bare Mo(110), band of the symmetric Mo-N stretch of NH2 bonded to two Mo (one mode per cell) at the reacting site before the step NH2* → NH* + H* (earlier: NH2 is adsorbed alone), 1.1 nm² cell / rev-vdW-DF2 (remark: not checked against measurements) / IR intensity per cell with the field normal to the surface: 0.7 km/mol
Ge–Si bond scission in aqueous GeH(SiH₃)(OH)-SiH₃, a molecular model of SiGe, by H2O with the aid of H₃PO₄, direct reaction in 1 M etchant without forming an adduct, 3 extra explicit solvent waters / ωB97M-V/C-PCM//B3LYP-D4 (remark: this method missed its lab check; in ωB97M-V/SMD it lies below a neighboring minimum, so is no barrier from that side) / relative free energy of the second transition structure (H transfer) at 25 °C, with the sum of the isolated reactants set to zero: 172.4 kJ mol⁻¹ / Gibbs free energy of TS3 (2 H transfers) relative to the separated reactants at 25 °C: 170.5 kJ mol⁻¹
Al(CH3CH(CH2)CH3)2(hfac) adsorbed on Al/Cu-terminated η2-CuAl(001) (axes b < c < a), hfac: hexafluoroacetylacetonate / rev-vdW-DF2 (remark: this method missed its lab check) / adsorption energy ΔE_ads (exothermic negative): -3.02 eV / energy of formation from Al(s), CH₄(g), H₂O(g), HF(g) and H₂(g): 10.02 eV
substitutional tungsten at the Hf site in the 180° polarization domain wall lying on (100) in Pca2_1 HfO₂, tetragonal mode preserved across the wall, polar layers in registry, charge state +2, defect at (0, 0, 0) in the nonpolar parent cell, one defect per 51 Å² of wall, wall motion with O remaining inside its cation tetrahedron / r2SCAN+rVV10 (remark: not checked against measurements; the fixed cell favours places midway through a step; depends on the cell's width; uncorrected for its images' field, which can attract the wall) / activation energy for the domain wall to step through the defect (easier direction): 0.597 eV / Eb (wall step through the defect, harder direction): 0.604 eV / maximum cumulative energy rise as the domain wall passes the defect, easier direction: 0.597 eV / Ea for domain-wall motion past the defect (overall, hard direction): 0.604 eV
monoclinic (P21/c) ZrO₂ with La on 6.25% and Sc on 6.25% of cation sites and compensating vacancies on 3.12% of O sites, cell and ions relaxed to zero stress, single Zr₂₈La₂Sc₂O₆₂ SQS cell / DFT-r2SCAN (remark: not checked against measurements) / mean high-frequency relative permittivity: 4.76
Ru(0001), with a full layer of H in fcc hollows, C atom (in C12H33HfN4, which has no bond to the surface; bonded to 3 H and N; C-N 1.46 Å) of reacted Hf(NEtMe)4 (turned into C12H33HfN4 (with H from the slab, with no bond to the surface)), coverage 0.63 per nm² / r2SCAN on r2SCAN+rVV10 geometries (remark: other products may be lower) / atoms-in-molecules (AIM) charge on C in the ground state: 0.35 e
beta-Ga₂O₃, complex of the Ga vacancy and a Mg atom occupying a Ga lattice site, Ga sites: CN = 4 to O, d_avg = 1.84 Å, and CN = 4 to O, d_avg = 1.84 Å, M = 2 μB (q = +2), 1 μB (q = +1) / HISS (remark: the same atoms are lower as another defect; such barriers missed their lab check, and real ones can be far lower) / activation barrier for capture of an electron at charge +2, Marcus model: 1.17 eV
β-Si3N4(0001) with 6.0 NH2 and 6.0 NH per nm², reaction N-Ti(NMe2)3* + N2H4 → N-Ti(NMe2)2(NHNH2)* + HNMe2 (co-reactant's ligand exchange; following N-H* + Ti(NMe2)4 → N-Ti(NMe2)3* + HNMe2; the grafted Ti is bonded to one NH of the surface), 1.50 nm² cell / r2SCAN+rVV10 / post-reaction bond distance R(Ti-N) of the newly formed bond: 1.91 Å
antipolar o-ZrO₂ (Pbca) with 6.25% Nd cation substitution compensated by 1.56% vacancies on the O sublattice, lattice-matched to the polar phase's (001) plane under +2% biaxial strain, own minimum-energy orientation, cation disorder from a single Zr₃₀Nd₂O₆₃ SQS / DFT-PBEsol (remark: not checked against measurements) / shortest pseudocubic lattice parameter: 4.970 Å / intermediate pseudocubic lattice constant: 5.175 Å / longest pseudocubic lattice parameter: 5.385 Å
GaN(0001) surface with 3/4 of the topmost Ga atoms terminated by OH and the remaining 1/4 by H₂O, Cl atom (bonded to Ga of the surface; accepting an H bond from O) of reacted SiMe3Cl (split into C3H10OSi (with OH from the slab, with no bond to the surface) and Cl (on Ga)), θ = 0.95 nm⁻² / r2SCAN ΔSCF on r2SCAN+rVV10 geometries (remark: its lab check passed, but had no case like this; the slab has an unscreened polarization field; the surface is metastable, as it has a lower form; the slab's own field lowers the top's lines by roughly 0.2 eV against the substrate's; other products may be lower) / Cl 2p3/2 core-level binding energy (CLBE, from the surface's pre-adsorption vacuum level, aligned to one measured peak): 203.53 eV
interstitial O near the interface of orthorhombic Hf0.5Zr0.5O2(100) on amorphous Al2O3, 2.4 Å into the amorphous Al2O3 from interface 1, bonded to 4 Al at charge 0, bonded to 3 Al at charge -2 / DFT-HSE06 (remark: one site in one model; not converged with the cell's size; this method missed its lab check; includes rebonding) / ΔQ (0/-2): 9.0 amu^½ Å
amorphous In-Ga-Zn-O (In:Ga:Zn = 2:1:1), O atom (bonded to 3 In; 3.10 Å from the defect) at an O vacancy holding one H (charge -1; as H on metal; the missing O was bonded to 2 In and 1 Ga; nearest metals In at 2.0 Å, In at 2.1 Å, Ga at 2.1 Å, Zn at 2.7 Å and Zn at 3.2 Å) / HSE06 on r2SCAN geometries (remark: such values missed their lab check; a learned potential made the glass; it may ionize in a larger cell; metals trap two of the electrons, and in HSE06 such forms are almost never as stable as charge +1) / ¹⁷O NMR quadrupolar coupling parameter C_Q: 5.68 MHz
rutile TiO₂, Co atom occupying a Ti lattice site, charge -2, spin 3/2, about D2h symmetry / r2SCAN on HSE06 geometries / total cobalt spin population: 2.64 electrons / total oxygen spin population: 0.26 electrons / total titanium spin population: 0.10 electrons
bixbyite In₂O₃ (Ia-3, #206), complex of a N atom occupying an O lattice site and a Mo atom occupying an In lattice site, charge +2, C1 symmetry, local vibrational mode: the 3rd highest of 4 found about its light atoms, mostly of atoms other than the defect's N, in a phonon gap / DFT-r2SCAN (remark: its lab check passed, but had no case like this) / harmonic wavenumber: 282 1/cm / harmonic LVM frequency (defect nitrogen as ¹⁵N instead of ¹⁴N): 281 1/cm
unsupported 6-cation-layer ZrO₂ (111) slab cleaved from the monoclinic P21/c phase, bare, doped with 2 N for O and 1 O vacancy per 49 Å² cell, dopants in the outermost cation layer / r2SCAN on r2SCAN+rVV10 geometries (remark: not checked against measurements) / dissolution energy of N from NH₃ with formation of H₂O: 2.652 eV per N / change in vacuum-level discontinuity on dopant incorporation (surface near the dopants minus remote surface): -0.68 eV
exit-channel complex of the gas-phase GeCl₄ + Ga(CH₃)₃ → GeCl₃CH₃ + Ga(CH₃)₂Cl ligand exchange, spin multiplicity 1 / ωB97X-D3(BJ) / Ga–Cl separation for the bond created by the reaction: 2.20 Å / Mayer bond order (MBO) of the Ga–Cl bond created during the reaction: 0.92